{"formula": "dehydrated amorphous SiO2 surface exposing strained silicon atoms and bearing 1.4 free OH groups per square nanometer", "case": "F atom (bonded to Si of the surface; one of 2 alike) of reacted HfF4 (split into F2Hf (on O) and 2 × F (on Si)), coverage 0.69 per nm²", "xc": "r2SCAN+rVV10", "remark": "one small patch, and a learned potential made the glass; the surface is metastable, as it has a lower form; other products may be lower", "bond length F-Si (to the surface) [Å]": 1.57, "height above the adsorbate-free surface's top heavy atom [Å]": -0.4}